Calculated properties

r2SCAN meta-GGA predicts that the (11-3) surface of Zn2TeS (Cm) has a surface energy of 0.36 J m⁻². r2SCAN meta-GGA predicts that the (0001) surface of CaMgHf2O6 (R-3) has a surface energy of 0.86 J m⁻². r2SCAN meta-GGA gives a (110)-oriented surface of Ti3Nd2O9 (Cm) a surface energy of 1.21 J m⁻². r2SCAN meta-GGA gives a (210)-oriented surface of AcKSiO4 (Pnma) a surface energy of 0.82 J m⁻². r2SCAN meta-GGA gives the (110) surface of MgAs2O6 (C2/c) a surface energy of 0.61 J m⁻². r2SCAN+rVV10 predicts that a (21-1)-oriented surface of ZrAgCsTe2S (P21/m) has a surface energy of 0.40 J m⁻². r2SCAN meta-GGA predicts that a (311)-oriented surface of BeW4B4 (Amm2) has a surface energy of 2.71 J m⁻². r2SCAN meta-GGA gives the (01-11) surface of ZnRe2O8 (P-3m1) a surface energy of 0.19 J m⁻². r2SCAN meta-GGA predicts that a (0001)-oriented surface of Sr10O25As6 (P-6) (remark: may be polar) has a surface energy of 0.67 J m⁻². r2SCAN+rVV10 gives a (111)-oriented surface of orthorhombic Ag2SO4 a surface energy of 0.48 J m⁻². r2SCAN meta-GGA gives a (131)-oriented surface of RhPrGe2 (Cmcm) a surface energy of 1.10 J m⁻². r2SCAN meta-GGA predicts that a (001)-oriented surface of Zr6GeSb (P-4) has a surface energy of 1.65 J m⁻². r2SCAN meta-GGA predicts that the (0001) surface of LaB3N4 (P-62c) has a surface energy of 0.49 J m⁻². r2SCAN meta-GGA gives a (0001)-oriented surface of Sn9Ta7Ti11C12 (P31m) a surface energy of 0.58 J m⁻². r2SCAN meta-GGA gives a (211)-oriented surface of OsRuTi2 (Fm-3m) a surface energy of 3.19 J m⁻². r2SCAN+U gives a (10-10)-oriented surface of 2H-CrCuO2 a surface energy of 1.25 J m⁻². r2SCAN meta-GGA gives the (010) surface of Cr2Ti2N5 (C2/m) a surface energy of 1.33 J m⁻². r2SCAN+rVV10 predicts that the (11-2) surface of (SF6)(F2) (C2/m) has a surface energy of 0.07 J m⁻². r2SCAN meta-GGA predicts that a (110)-oriented surface of PdBaGe (P213) has a surface energy of 0.83 J m⁻². r2SCAN meta-GGA predicts that a (101)-oriented surface of Sn3Al2Ir3Ru3Ta5Li2 (Imm2) (remark: may be polar) has a surface energy of 2.27 J m⁻². DFT (PBEsol) gives a (001)-oriented surface of PbPd2Sm (Pmma) a surface energy of 0.61 J m⁻². r2SCAN+rVV10 predicts that the (010) surface of CdZn3Ga4Sb4Te4 (Cm) has a surface energy of 0.67 J m⁻². r2SCAN meta-GGA gives a (20-1)-oriented surface of CuK4Rb13C18O18N18 (C2) a surface energy of 0.27 J m⁻². r2SCAN meta-GGA predicts that a (310)-oriented surface of Al2BeO4 (Fd-3m) (remark: may be polar) has a surface energy of 2.07 J m⁻². r2SCAN+rVV10 predicts that a (110)-oriented surface of GdLiK2H6 (Fm-3m) (remark: may be polar) has a surface energy of 0.62 J m⁻². r2SCAN meta-GGA gives a (10-1)-oriented surface of ordered Cd0.25Zn0.75O (P21) a surface energy of 1.06 J m⁻². r2SCAN+rVV10 gives a (211)-oriented surface of Al2Nb3C (P4132) a surface energy of 2.79 J m⁻². r2SCAN+rVV10 predicts that the (10-12) surface of Ca2NiCuAs2 (P-6m2) (no spin) has a surface energy of 1.15 J m⁻². r2SCAN meta-GGA predicts that a (11-20)-oriented surface of WScN3 (R3c) has a surface energy of 1.65 J m⁻². r2SCAN+rVV10 predicts that a (02-21)-oriented surface of ordered Ga0.5Al15.5Sb19 (R3) (remark: may be polar) has a surface energy of 0.83 J m⁻². r2SCAN meta-GGA predicts that the (01-12) surface of C51O (R3) (remark: may be polar) has a surface energy of 4.30 J m⁻². r2SCAN meta-GGA gives a (10-2)-oriented surface of Hf5Y4N10 (P2/m) a surface energy of 1.40 J m⁻².